Calculated properties

LaTaO4 [I41/amd]
functional: HSE06+BSE
remark: doubtful
exciton binding energy (lowest direct state): 0.852 eV
589 nm refractive index with excitonic contributions included: 2.000

TaRuSb [F-43m]
functional: PBEsol
formation energy per atom: -0.4 eV atom⁻¹

trigonal Ga₂NAs [P3m1]
functional: r2SCAN
unit-cell parameter a: 3.598 Å
lattice constant c: 11.89 Å
density ρ: 5.692 g/cm³
average nearest-neighbor distance: 2.112 Å
shortest N–neighbor distance in the first coordination shell: 1.939 Å
longest N–X distance (X = first-shell neighbor): 2.139 Å

cristobalite-type PNO [I2₁2₁2₁], ε_biax = +2% in the (010) plane, all other strains zero
functional: PET-MAD-S 1.6 (machine-learned potential)
ΔE vs. the undeformed cell: 6.198 meV per atom
mean in-plane stress (negative in compression): 3.789 GPa